DFT results

Formula	Space group	System	Method	Remark	Result
LaPrCr2O6	No. 26	-	r²SCAN+rVV10	-	V/N 12 Å^3/atom
Ga8SnSi7O28	P1	-	DD-RSH-CAM with spin-orbit coupling	-	calculated energy gap 7.1 eV
Rb2Pb2O3	I213	(301) surface	r2SCAN	may be polar	specific surface energy 0.5 J/m^2
Mg2ZnAs2	No. 156	-	HSE06	-	calculated energy gap 1.1 eV
ScCr(BO3)2	No. 148	-	r²SCAN+U	-	calculated lowest direct bandgap 3.26 eV
ZrTa2C	Cmmm	-	r2SCAN	-	elongation of the equilibrium crystal shape 1; flatness of the Wulff polyhedron 1.1; percentage of total facet area from the dominant form in the equilibrium morphology 19 %; Wulff-averaged surface energy 2.671 J/m^2; energy of formation of a 5 nm nanocrystal -0.135 eV per atom; ECS sphericity 0.94
SbB15Se16	No. 8	-	r²SCAN+D4	without LO-TO splitting	highest-frequency Γ mode without LO–TO splitting 1025 1/cm
NbMn2	P63/mmc	(21-30) surface	r2SCAN	-	WF 4.0 eV
Ti3P-type Ta3Ge	-	-	r2SCAN	-	minimum anti-site pair energy 4.06 eV
PtVO4	I41md	-	r²SCAN+U	-	mass density 8.29 g/cc; decomposition energy (negative if stable) -4 meV/atom
Ag2HgSnTe3S	P1	-	r2SCAN	-	clamped-ion permittivity ε_∞ computed with the r2SCAN functional 11.54
Cu16Zn8Sn7RuSe24S8	No. 1	-	r2SCAN	-	incompressibility 69 GPa